Computed values

crystal	symmetry	functional	enthalpy of formation [eV/atom]
Se5TaV	#6	DFT-PBEsol	-0.32
Cd2MgO4Zn	#156	DFT-PBEsol	-1.51